LDA run on orthorhombic HfSnS4 (Imma, orthorhombic) (remark: doubtful: it includes the strain energy of another functional's geometry) finished: ΔE_f = -1.04 eV atom⁻¹